Computed values

Au3Cu2Ge in P4/mmm, Pb substituting for Ge, 1 in 4 by HISS -> D(E) averaged from about 0.4 eV below to about 0.4 eV above E_F 0.259 states/eV per atom
tetragonal Cr2B, substitutional F on the B site, 1/8 substitution by HISS -> D(E) averaged from about 0.4 eV below to about 0.4 eV above E_F 0.411 states/eV per atom
Bi4As3 in R-3m by r²SCAN+D4+SOC -> D(E) averaged from about 0.4 eV below to about 0.4 eV above E_F 0.498 states/eV per atom
D019 WCo3, substitutional Au on the Co site, 1/18 substitution by DFT (PBEsol) -> D(E) averaged from about 0.4 eV below to about 0.4 eV above E_F 0.848 states/eV per atom, spin polarization near the Fermi level -5.30 %, net spin magnetization integrated over the cell 3.637 Bohr magnetons, highest spin moment of any atom 0.312 Bohr magnetons